DFT results

r²SCAN+rVV10 shifted to the HSE06 gap predicts that PaRbAs$_2$ in R-3m, rhombohedral has a refractive index for 589 nm light polarised normal to the c axis of 5.34 and an index of refraction along c at a wavelength of 589 nm of 3.14.
r²SCAN+rVV10 shifted to the HSE06 gap predicts that BaMg5Sb4 in P-3m1 has a refractive index for 589 nm light polarised normal to the c axis of 3.89 and an index of refraction along c at a wavelength of 589 nm of 4.23.
r²SCAN shifted to the HSE06 gap predicts that AlPmH$_6$ in R-3m, rhombohedral has a refractive index for 589 nm light polarised normal to the c axis of 2.48 and an index of refraction along c at a wavelength of 589 nm of 2.50.
r²SCAN+rVV10 shifted to the HSE06 gap gives BiK$_3$As$_6$Se$_{12}$ in P-3, trigonal a refractive index for 589 nm light polarised normal to the c axis of 3.49 and an index of refraction along c at a wavelength of 589 nm of 3.01.
r²SCAN+U shifted to the HSE06 gap predicts that MnSO4 in Pnma has a n (E ∥ a, λ = 589 nm) of 1.66, a RI at 589 nm (along b) of 1.68 and an index of refraction along c at a wavelength of 589 nm of 1.67.
r²SCAN+rVV10 shifted to the HSE06 gap predicts that LiSc(IO3)4 in P-1 has a n(589 nm) at 31° from the a axis of 1.96, a refractive index (589 nm, 32° from c) of 2.05 and a refractive index at 589 nm in a direction 7° from the b axis of 2.16.
r²SCAN shifted to the HSE06 gap predicts that CuCaCsH$_4$ in P2$_1$/m, monoclinic has a refractive index (589 nm, 27° from c) of 2.00, a RI at 589 nm (along b) of 2.03 and a n(589 nm) at 19° from the a axis of 2.03.
r²SCAN shifted to the HSE06 gap predicts that aluminum oxide (Al$_2$O$_3$) in Pm, monoclinic has a n(589 nm) at 37° from the a axis of 1.60, a refractive index (589 nm, 36° from c) of 1.62 and a RI at 589 nm (along b) of 1.62. Experiment gives Al2O3 (sapphire, R-3c) a refractive index of 1.76 (single crystal, at 1000 nm, in the basal plane).